Calculated properties

| Compound | Case | Functional | Remark | Isotropic ⁶⁷Zn hyperfine coupling constant [MHz] | ⁶⁷Zn hyperfine principal value (smallest in magnitude) [MHz] | Principal value of A(⁶⁷Zn) with the second-largest magnitude [MHz] | ⁶⁷Zn hyperfine coupling Azz (largest-magnitude principal value) [MHz] |
|---|---|---|---|---|---|---|---|
| a-Ga-Zn-O (cation ratio Ga:Zn = 1:5) | Zn atom (neighbours O at 1.92, 1.94, 1.96 and 2.02 Å; nearest metal Ga at 2.70 Å; 2.36 Å from the defect) at interstitial H (charge 0; as H on metal; nearest metals Zn at 1.7 Å, Zn at 1.7 Å, Zn at 2.4 Å, Ga at 3.0 Å and Ga at 3.3 Å) | HSE06 on r2SCAN geometries | a learned potential made the glass; the isotropic part lacks core polarization; this form is never the stable one in HSE06 | -8.9 | -8.3 | -9.1 | -9.3 |
| a-InGaZnO4 | Zn atom (neighbours O at 1.90, 2.02, 2.03, 2.15 and 2.35 Å; nearest metal Zn at 2.72 Å; 3.85 Å from the defect) at interstitial H (charge 0; as H on metal; nearest metals Zn at 1.7 Å, Ga at 2.2 Å, Zn at 2.8 Å, Ga at 2.8 Å and Ga at 3.0 Å) | HSE06 on r2SCAN geometries | a learned potential made the glass; the isotropic part lacks core polarization; this form is never the stable one in HSE06 | -5.6 | -5.0 | -5.5 | -6.2 |
| a-In-Zn-O (cation ratio In:Zn = 1:3) | Zn atom (neighbours O at 1.92, 1.93 and 2.03 Å; nearest metal Zn at 2.59 Å; 1.8 Å from the defect) with the most spin in its sphere at an O vacancy (charge +1; the missing O was bonded to 2 In and 2 Zn; nearest metals Zn at 1.8 Å, Zn at 2.3 Å, In at 2.4 Å, In at 2.6 Å and Zn at 2.8 Å) | HSE06 on r2SCAN geometries | not checked against measurements; a learned potential made the glass; it may ionize in a larger cell; the isotropic part lacks core polarization; this form is never the stable one in HSE06 | 353 | 343 | 344 | 373 |
| amorphous Ga-Zn oxide (Ga:Zn = 1:2) | Zn atom (neighbours O at 1.87, 1.93 and 1.94 Å; nearest metal Ga at 2.79 Å; 1.6 Å from the defect) at an O vacancy (charge +1; the missing O was bonded to 1 Ga and 2 Zn; nearest metals Zn at 1.6 Å, Ga at 1.8 Å, Zn at 2.4 Å, Ga at 3.2 Å and Zn at 3.4 Å) | HSE06 on r2SCAN geometries | not checked against measurements; a learned potential made the glass; the isotropic part lacks core polarization; this form is never the stable one in HSE06 | 101 | 89.0 | 92.0 | 121 |
| a-InGaZnO (In:Ga:Zn = 1:1:4) | Zn atom (neighbours O at 1.94, 1.98 and 2.00 Å; nearest metal Ga at 2.80 Å; 1.84 Å from the defect) at an O vacancy (charge +1; the missing O was bonded to 1 Ga and 2 Zn; nearest metals Zn at 1.8 Å, Ga at 1.9 Å, Zn at 2.3 Å, Zn at 3.5 Å and Zn at 3.6 Å) | r2SCAN | not checked against measurements; a learned potential made the glass; the isotropic part lacks core polarization; this form is never the stable one in HSE06 | 174 | 165 | 165 | 190 |
| a-Ga-Zn-O (cation ratio Ga:Zn = 1:1) | Zn atom (neighbours O at 2.00, 2.13, 2.14 and 2.24 Å; nearest metal Zn at 2.81 Å; 1.55 Å from the defect) with the most spin in its sphere at an O vacancy (charge +1; the missing O was bonded to 1 Ga and 3 Zn; nearest metals Zn at 1.6 Å, Zn at 1.7 Å, Zn at 2.4 Å, Ga at 3.1 Å and Ga at 3.3 Å) | HSE06 on r2SCAN geometries | not checked against measurements; a learned potential made the glass; the isotropic part lacks core polarization; this form is never the stable one in HSE06 | 347 | 337 | 337 | 368 |
| a-InGaZnO (In:Ga:Zn = 1:3:6) | Zn atom (neighbours O at 1.93, 1.95 and 2.09 Å; nearest metal Ga at 2.68 Å; 4.52 Å from the defect) at an O vacancy holding one H (charge 0; as H on metal; the missing O was bonded to 1 Ga and 3 Zn; nearest metals Ga at 1.8 Å, Zn at 2.0 Å, Zn at 2.0 Å, Zn at 2.6 Å and In at 3.3 Å) | r2SCAN | not checked against measurements; a learned potential made the glass; the isotropic part lacks core polarization; this form is never the stable one in HSE06 | 42.5 | 29.8 | 40.7 | 56.9 |
| a-Ga-Zn-O (cation ratio Ga:Zn = 2:1) | Zn atom (neighbours O at 1.97, 2.09, 2.12, 2.16 and 2.21 Å; nearest metal Zn at 2.82 Å; 2.71 Å from the defect) at an O vacancy holding two H (charge +1; as two H on metals; the missing O was bonded to 2 Ga and 2 Zn; nearest metals Ga at 2.2 Å, Zn at 2.4 Å, Ga at 2.4 Å, Zn at 2.6 Å and Ga at 3.6 Å) | r2SCAN | a learned potential made the glass; the isotropic part lacks core polarization; this form is never the stable one in HSE06 | -8.5 | -8.2 | -8.5 | -8.7 |
| a-InGaZnO (In:Ga:Zn = 1:3:2) | Zn atom (neighbours O at 1.93, 1.97, 2.02 and 2.31 Å; nearest metal Ga at 2.87 Å; 1.96 Å from the defect) at an O vacancy (charge +1; the missing O was bonded to 2 Ga and 1 Zn; nearest metals Ga at 1.7 Å, Ga at 1.8 Å, Zn at 2.0 Å, Ga at 2.7 Å and Zn at 3.4 Å) | LAK on r2SCAN geometries | not checked against measurements; a learned potential made the glass; the isotropic part lacks core polarization; this form is never the stable one in HSE06 | 28.6 | 20.4 | 20.9 | 44.5 |
| a-InGaZnO (In:Ga:Zn = 2:1:3) | Zn atom (neighbours O at 1.89, 1.96 and 1.98 Å; nearest metal In at 2.77 Å; 1.91 Å from the defect) with the most spin in its sphere at an O vacancy (charge +1; the missing O was bonded to 3 In and 1 Zn; nearest metals Zn at 1.9 Å, In at 2.1 Å, In at 2.6 Å, In at 2.6 Å and In at 3.2 Å) | HSE06 on r2SCAN geometries | not checked against measurements; a learned potential made the glass; it may ionize in a larger cell; the isotropic part lacks core polarization; this form is never the stable one in HSE06 | 292 | 279 | 283 | 315 |
| a-InGaZnO (In:Ga:Zn = 1:1:2) | Zn atom (neighbours O at 1.86, 1.87 and 1.99 Å; nearest metal In at 2.70 Å; 2.47 Å from the defect) at an O vacancy holding one H (charge 0; as H on metal; the missing O was bonded to 1 In, 1 Ga and 2 Zn; nearest metals Ga at 1.8 Å, Zn at 2.3 Å, In at 2.5 Å, Zn at 2.5 Å and Ga at 3.4 Å) | LAK on r2SCAN geometries | not checked against measurements; a learned potential made the glass; the isotropic part lacks core polarization; this form is never the stable one in HSE06 | 1.8 | 0.7 | -9.6 | 14.2 |